Task: estimate the HSE06 result for N on O's site next to Si on Hf's site in monoclinic HfO2 (space group P21/c) (charge 0, spin 1/2, on the O site with 4 Hf at a mean 2.20 Å, about C1 symmetry, nucleus: O with 1 Si at 1.65 Å and 2 Hf at 2.07 to 2.16 Å, 2.65 Å from the atom with the most spin) (remark: this charge is never the stable one).
Answer: net p spin on the atom (in its PAW sphere) 0.014 electrons

Task: estimate the HSE06 result for the C-Cu pair (C_O–Cu_i) in quartz (SiO2) (space group P3_221) (charge +1, spin 1, about C1 symmetry, nucleus: O with 2 Si at 1.60 to 1.62 Å, 2.84 Å from the atom with the most spin) (remark: the ground state is unsure).
Answer: net p spin on the atom (in its PAW sphere) 0.022 electrons

Task: estimate the HSE06 result for P incorporated on the O sublattice (P_O) in monoclinic Ga2O3 (charge +2, spin 1/2, on the O site with 3 Ga at a mean 1.91 Å, about C1 symmetry, nucleus: O with 4 Ga at 1.89 to 2.14 Å, 3.03 Å from the atom with the most spin) (remark: this charge is never the stable one).
Answer: net p spin on the atom (in its PAW sphere) 0.032 electrons

Q: What does HSE06 give for the Ge-vacancy pair (Ge_Si–V_N) in β-Si3N4 (space group P6_3/m) (charge 0, spin 1/2, on the N site with 3 Si at a mean 1.73 Å, about Cs symmetry, nucleus: N with 3 Si at 1.74 to 1.75 Å, 1.74 Å from the atom with the most spin)?
A: The net p spin on the atom (in its PAW sphere) is 0.014 electrons.

Q: What does HSE06 give for Li incorporated on the Zn sublattice (Li_Zn) in InGaZnO4 (space group P2/m) (Ga and Zn ordered in rows, charge 0, spin 1/2, about C1 symmetry, nucleus: O with 1 Li at 1.95 Å and 3 In at 2.13 to 2.14 Å, 2.84 Å from the atom with the most spin)?
A: The net p spin on the atom (in its PAW sphere) is 0.030 electrons.

Q: What does HSE06 give for a Zn vacancy (V_Zn) in zincite (ZnO) (charge 0, spin 1, about Cs symmetry, nucleus: O with 3 Zn at 1.89 to 1.90 Å, 3.51 Å from the atom with the most spin)?
A: The net p spin on the atom (in its PAW sphere) is 0.040 electrons.

Task: estimate the HSE06 result for a Ge vacancy (V_Ge) in argutite (GeO2) (charge -1, spin 1/2, about Cs symmetry, nucleus: O with 2 Ge at 1.76 to 1.77 Å, 2.24 Å from the atom with the most spin, mean of 2 alike) (remark: the state is in doubt).
Answer: net p spin on the atom (in its PAW sphere) 0.038 electrons

Q: What does HSE06 give for the vacancy-H pair (V_Al–H_i) in wurtzite AlN (charge +1, spin 3/2, about Cs symmetry, nucleus: N with 3 Al at 1.88 to 1.90 Å, with the most spin, mean of 3 alike) (remark: a state with opposed spins is lower; the ground state is unsure)?
A: The net p spin on the atom (in its PAW sphere) is 0.520 electrons.

Task: estimate the HSE06 result for interstitial Ti (Ti_i) in hexagonal GaN (charge +1, spin 3/2, about C3v symmetry, nucleus: N with 4 Ga at 1.92 to 2.05 Å and 1 Ti at 2.18 Å, 2.18 Å from the atom with the most spin, mean of 3 alike) (remark: the ground state is unsure).
Answer: net p spin on the atom (in its PAW sphere) 0.060 electrons

Q: What does HSE06 give for In on Al's site in α-Al2O3 (space group R-3c) (charge +1, spin 1/2, about C1 symmetry, nucleus: O with 4 Al at 1.89 to 2.10 Å, 2.39 Å from the atom with the most spin)?
A: The net p spin on the atom (in its PAW sphere) is 0.302 electrons.

Task: estimate the HSE06 result for Zn on Si's site in Si2N2O (space group Cmc21) (charge 0, spin 1, about C1 symmetry, nucleus: O with 2 Si at 1.61 to 1.64 Å, 2.66 Å from the atom with the most spin).
Answer: net p spin on the atom (in its PAW sphere) 0.017 electrons

Q: What does HSE06 give for Al incorporated on the Ti sublattice (Al_Ti) in rutile TiO2 (space group P4_2/mnm) (charge +1, spin 1, about Cs symmetry, nucleus: O with 2 Ti at 1.87 to 2.06 Å and 1 Al at 1.92 Å, 2.66 Å from the atom with the most spin)?
A: The net p spin on the atom (in its PAW sphere) is 0.051 electrons.

Q: What does HSE06 give for Sb incorporated on the Hf sublattice (Sb_Hf) in ordered Hf0.5Zr0.5O2 (space group Pc) (polar orthorhombic phase, Hf and Zr in alternate (001) planes, charge -2, spin 1/2, about C1 symmetry, nucleus: O with 2 Zr at 2.04 to 2.18 Å and 1 Sb at 2.09 Å, 4.76 Å from the atom with the most spin) (remark: this charge is never the stable one; a lower, rearranged state exists)?
A: The net p spin on the atom (in its PAW sphere) is 0.006 electrons.

Task: estimate the HSE06 result for the vacancy-H pair (V_Mg–H_i) in MgO (space group Fm-3m) (charge +1, spin 1, about Cs symmetry, nucleus: O with 6 Mg at 2.08 to 2.14 Å, 2.94 Å from the atom with the most spin, mean of 4 alike) (remark: HSE06, which gave the structure, may spread the hole too far).
Answer: net p spin on the atom (in its PAW sphere) 0.025 electrons